We ran r2SCAN+rVV10 on GaNiSbS4 [Pbca, no. 61] and found that its D_calc is 4.65 g/cm³, its formation energy ΔE_cp relative to the most competing phases is 46 meV atom⁻¹ and its cohesive energy is 3.81 eV per atom.
We ran r2SCAN+U on MnSrO2(11-20) surface [P3m1, no. 156] and found that its valence band maximum below the vacuum level is 3.51 eV.
We ran r2SCAN on MgLiGe3N5 [Cc, no. 9] (treated as non-magnetic) and found that its formation energy per atom is -0.53 eV per atom.
When MnFeO3H [Pnnm, no. 58] is calculated with r2SCAN+U+rVV10, the largest atom-resolved magnetic moment is 4.12 μB, the magnetization is 0.00 T and the magnetic energy difference ΔE = E_other − E_FM (lowest-energy other order) is -91 meV per magnetic atom.
We ran r2SCAN+U on Ag6MgMo10O33 [P1] and found that its formation energy per atom is -1.65 eV per atom.
When Ga5Ge2Bi [R-3m, no. 166] is calculated with r2SCAN, the formation energy per atom is 0.04 eV per atom.
We ran r2SCAN+U on SrAcFePaO6 [Pc] and found that its first-stage gravimetric O2 release capacity is 1.1 %.
We ran HSE06 on Al3Sr3N5 [P-1, no. 2] and found that its computed energy band gap is 3.38 eV.